With LDA, we obtain for monoclinic CrMnPGe (Cm) (remark: doubtful) a net magnetic moment μ of 0.00 Bohr magnetons per atom.
With PBE, we obtain for tetragonal ZrNiSi2 (P4/mmm) (at the lattice parameters of TiNiSi2) a net magnetic moment μ of 0.00 Bohr magnetons per atom.
With r2SCAN+rVV10, we obtain for orthorhombic BaSrHfSnO6 (Pmmm) a mean atomic volume of 13.9 Å3/atom.
Calculations on tetragonal ordered Cu3Ta0.5Nb0.5Te4 (P-42m) ((110) biaxial strain, ε = +0.8%) with PBEsol yield an out-of-plane strain normal to (110) of -0.475 %.
Calculations on Au (Im-3m) with r2SCAN yield an electronic DOS in a window of about ±0.2 eV centered on the Fermi energy of 0.272 states/eV per atom and an avg. Fermi velocity v_F of 14.63 10⁵ m/s.
Calculations on MgIn2TiS6 (R3) (on the lattice of MgBi2TiS6) with PBEsol yield an avg. NN distance r_NN of 2.521 Å and a ⟨d⟩ from the In site to its 6 NNs of 2.696 Å.
Calculations on trigonal ordered Mg0.25Hg0.25Zn0.5S (P3m1) (P3m1 ordering, 30% unlike pairs) with PBE yield an energy difference ΔE with respect to the P3m1 arrangement having 20% dissimilar-atom pairs of 0.653 meV/atom.
With PET-MAD-S 1.6 (machine-learned potential), we obtain for rhombohedral Sn6C5Ge (R3) a Voigt–Reuss–Hill shear modulus of 65.29 GPa, a Hill Young's modulus E_H of 163.3 GPa, an elastic stiffness coefficient c11 of 208.9 GPa, an elastic stiffness coefficient c12 of 74.11 GPa, an elastic stiffness coefficient c13 of 46.12 GPa and an elastic stiffness coefficient c33 of 232.7 GPa.